formula  symmetry  method  formation energy [eV/atom]
Pb4Nb2O9  P-3m1  SevenNet-l3i5 (machine-learned potential)  -1.75